First-principles data

At the DFT-r2SCAN level, a Zn atom (bonded to 4 O; 3.08 Å from the defect) at interstitial H (charge +1; as a hydroxyl; nearest metals Ga at 2.2 Å, Ga at 2.4 Å, Zn at 2.5 Å, Zn at 2.7 Å and Zn at 2.9 Å) in non-crystalline Ga-Zn oxide of metal composition Ga:Zn = 1:2 (remark: not checked against measurements; a learned potential made the glass; without the cell's charged background, about 0.2 eV higher per unit of positive charge; with the core hole its sign may differ) shows an initial-state Zn 1s core-level binding energy shift relative to the Zn average in the defect-free film of 0.07 eV and an initial-state Zn 1s core-level binding energy shift relative to the same atom in the defect-free structure of 0.05 eV.
At the LC-ωPBE-D3(BJ)/SMD//B3LYP-D4 level, Ge–O bond cleavage in Ge(OH)3-OSiH3, a cluster model of oxidized SiGe, via acidic hydrolysis with H3O⁺ in aqueous solution (plus 6 explicit H2O, etchant conc. 1 M, proceeding associatively) (remark: this method missed its lab check; probably too high, as the hydronium must stay beside the bond) shows a Gibbs free energy barrier at 25 °C (largest rise from the reactants or any preceding minimum) of 51.6 kJ mol⁻¹ and a lg(k/s⁻¹) per bond from Eyring theory at 25 °C and c(etchant) = 1 mol/L of 3.8.
According to DFT-HSE06, the Y–N complex (Y_Zr–N_O) in HZO (HfZrO4) in No. 7 (alloy with ordered site occupancies, energetically preferred defect structure taken separately for each charge) (remark: the supercell may bias an open shell's anisotropy; not checked against measurements) has a dE_f/dε_∥ ((001) biaxial strain, tension positive, charge state +1, E_F = E_VBM) of -196 meV/% and a strain derivative of the defect formation energy under uniaxial tension along [100], charge state +1, Fermi level at the VBM of -17 meV/%.
According to ωB97M-V/SMD//B3LYP-D4, the attack of HF2⁻(aq) that breaks the Y–O bond of Y(OH)2(H2O)-OSi(OH)3 (a cluster representing yttrium silicate) (pathway with the entering group first bound to the metal, at 1 M etchant with 3 more explicit waters) (remark: this method missed its lab check; includes the metal's uptake of water; the metal may hold too few waters; forms with a further bridge, which can be much lower, were left out) has a free energy of the second transition state (formation of the Y–F bond) relative to the isolated reactants at 25 °C of -82.2 kJ mol⁻¹ and a relative Gibbs energy of TS3 (Y-O scission, 25 °C, separated reactants = 0) of -78.3 kJ mol⁻¹.
According to r²SCAN-D4/SMD//B3LYP-D4, the aqueous oxidation of the Si-C bond of Si(OSiH3)(OH)2-CH3 (a cluster model of a low-k organosilicate) by HO2⁻ (3 further explicit waters, etchant at 1 mol/L, multistep oxidation) (remark: this method missed its lab check) has a Gibbs free energy barrier at 25 °C (largest rise from the reactants or any preceding minimum) of 77.5 kJ mol⁻¹ and a lg(k/s⁻¹) per bond from Eyring theory at 25 °C and c(etchant) = 1 mol/L of -0.8.
At the DFT-r2SCAN level, the H–vacancy complex (H_i–V_O) in hexagonal germania (charge -1, C2 symmetry, local vibrational mode: the highest of 4, mainly a stretch of O-H) (remark: the structure may be metastable in r2SCAN) shows a deuterium isotopic shift Δν in the harmonic approximation (D substituted for the defect H) of -1004.3 cm-1, a ν(H)/ν(D) (harmonic, H → D at the defect) of 1.375 and a Δω_harm (¹⁶O → ¹⁸O at an O site 0.97 Å from the defect H) of -11.6 cm-1.
According to HSE06 ΔSCF, an Al atom (bonded to 1 F at 1.67 Å and 3 N at 1.86 to 1.89 Å; bonded to the added F; 0.9 Å into the Al0.25Ga0.75N from the interface at the metal face (0001) of Al0.25Ga0.75N) at a Ga dangling bond (backed by three N) with added F (charge 0; at the interface at the metal face (0001) of Al0.25Ga0.75N) in a stack of SiO2 on the polar planes of Al0.25Ga0.75N (remark: atoms' shifts narrowly missed their lab check; one small model of the interface; the passivant doesn't stay bonded at the defect; the defect has rebonded away from its first site; the frozen core made Al's shifts 12% off in test molecules) has an Al 2p CLS vs. the mean BE in the defect-free Al0.25Ga0.75N interior of -0.41 eV.
According to RPBE at r²SCAN's lattice, the O–Al complex (O_i–Al_Y) in cubic yttria in No. 206 (charge -2, C1 symmetry, local vibrational mode: the highest of 5, shared by the defect's O and Al) (remark: its lab check passed, but had no case like this) has a harmonic vibrational wavenumber of 755 cm-1.
At the optB88-vdW//rev-vdW-DF2 level, Ni(iPr-amd) adsorbed on Al-terminated NiAl(100) (iPr-amd: N,N'-diisopropylacetamidinate) (remark: the same calculation in rev-vdW-DF2 missed its lab check) shows a formation energy ΔE_f with respect to solid nickel and gaseous CH4, NH3 and H2 of 3.78 eV.
According to HSE06 ΔSCF on r²SCAN geometries, an O atom (neighbours Ga at 1.99 Å (which has 5 O), In at 2.15 Å (5 O), In at 2.22 Å (6 O), In at 2.23 Å (5 O); 2.49 Å from the defect) at an O vacancy holding one H (charge +1; as H on metal; the missing O was bonded to 4 In; nearest metals In at 2.0 Å, In at 2.2 Å, In at 2.3 Å, In at 2.6 Å and In at 3.6 Å) in non-crystalline In-Ga oxide of metal composition In:Ga = 2:1 (remark: not checked against measurements; a learned potential made the glass; without the cell's charged background, about 0.2 eV higher per unit of positive charge) has an O 1s core-level binding energy shift relative to the O average in the defect-free film of 0.31 eV.
At the r²SCAN on r²SCAN+rVV10 geometries level, a C atom (in C12H31MoN4, which has no bond to the surface; bonded to 3 H and N; C-N 1.45 Å) of reacted Mo(NtBu)2(NMe2)2 (turned into C12H31MoN4 (with H from the slab, with no bond to the surface)) on Ru(0001) with one fcc-bound H atom per top-layer Ru atom (coverage = 0.63/nm2) (remark: other products may be lower; a charge-transfer final state, so the main line may lie higher) shows a Q_Bader of C (final state, incl. core-hole charge) of -0.76 e and an adsorbate Bader electron gain in the core-hole state (overstates charge transfer) of 0.47.
At the r²SCAN with semicore states level, a Ga atom (bonded to 4 O at 1.81 to 1.90 Å) in amorphous In-Ga-Zn oxide (In:Ga:Zn = 1:2:1) (defect-free, quenched sample 5) (remark: such values missed their lab check; a learned potential made the glass) shows a nuclear quadrupole coupling constant C_Q of ⁷¹Ga of 26.7 MHz.
According to r²SCAN+rVV10, SiHMe3 adsorbed on bare Pd(111) (coverage 0.95 per nm², reacted: split into SiC3H9 (on Pd) and H (on Pd), 1 Si-H bond opened) (remark: this method missed its lab check; other products may be lower) has an E_ads for reactive adsorption from the gas phase (negative if exothermic) of -2.23 eV.
At the DFT-r2SCAN level, a freestanding 1.32-nm-thick (101)-oriented thin film of diplatinum silicide (Pt2Si) in No. 139 (slab of 12 atomic planes cleaved to leave Pt 0.82 Å above the underlying Si plane on each face, conduction along [010] at 300 K) (remark: not checked against measurements) shows a G_ball/W (ΔE_F = -0.2 eV) of 6.60 G₀/nm, a G_ball/W (ΔE_F = -0.1 eV) of 6.31 G₀/nm, a G_ball/W (ΔE_F = +0.1 eV) of 8.09 G₀/nm and a G_ball/W (ΔE_F = +0.2 eV) of 8.29 G₀/nm.
At the PBEsol on rescaled r²SCAN geometries level, He bound to the Ni vacancy in trinickel aluminide (Ni3Al) in No. 221 (4 Al and 8 Ni around the helium atom) (remark: not checked against measurements; run without spin, though r2SCAN would give the crystal moments) shows a ZPE-uncorrected E_bind(He_i–vacancy) with attraction taken as positive of 2.17 eV and an energy released when the vacancy captures an interstitial He atom (positive if exothermic, with r²SCAN zero-point correction) of 2.14 eV.
At the r²SCAN+rVV10 level, a rearranged form of bare C54-TiSi2(001), after adsorbing 5.1 N per nm² (1.57 nm² cell) (remark: a rebuilt layer, which a real surface needn't reach) shows a ⟨q_Bader⟩ before modification, surface Si sites taking up 1 added N of -0.53 e, a mean atoms-in-molecules (AIM) Bader charge after the modification for surface Si having 1 added N in its coordination shell of 0.33 e, a mean length of the intact back bonds to Si, Ti before the modification (surface Si bonded to 1 N of the added atoms) of 2.607 Å and a mean length of the intact back bonds to Si, Ti after the modification (surface Si bonded to 1 N of the added atoms) of 2.624 Å.